When a Ge atom (bonded to 3 Cu of the surface) of reacted GeH2 (split into Ge (on Cu) and 2 × H (on Cu)) on pristine Cu(111) (adsorbed at a surface density of 1.14 × 10¹⁴ per cm²) is calculated with RPBE ΔSCF on r2SCAN+rVV10 geometries (remark: not checked against measurements; a 3p hole stands in for the 3d one; other products may be lower), the Ge 3d5/2 binding energy shift relative to Ge bonded to 2 H in gas-phase GeH₂, with the work function of the adsorbate-free surface added is -4.46 eV.